[DFT-r2SCAN] amorphous InGaZnO4 cooled from the melt at 3 K/ps, Ga atom (bonded to 4 O; 3.46 Å from the defect) at an O vacancy (charge +2; the missing O was bonded to 2 In and 1 Zn; nearest metals In at 2.2 Å, Zn at 2.5 Å, Ga at 2.9 Å, In at 3.4 Å and Zn at 3.5 Å) (remark: not checked against measurements; a learned potential made the glass; without the cell's charged background, about 0.2 eV higher per unit of positive charge; with the core hole its sign may differ): initial-state Ga 1s binding-energy shift (relative to its element's mean in the defect-free film) = 0.17 eV, initial-state Ga 1s binding-energy shift (relative to the same atom without the defect) = 0.16 eV
[HSE06-D3(BJ)//r2SCAN+rVV10] amorphous SiO2 with 4.1 OH per nm², reaction C5H13O3Si* + H* → C5H14O3Si at a full inhibitor layer of trimethoxy(propyl)silane (bound by Si(nPr)(OMe)3 + H* → SiC5H13O2* + CH4O; 2.8 per nm²), 1.45 nm² cell (remark: r2SCAN+rVV10 missed its lab check on layers' densities and losses; a higher saddle may lie on the way; one patch of a glass that a learned potential made; the slab has a lower form): activation barrier = 3.63 eV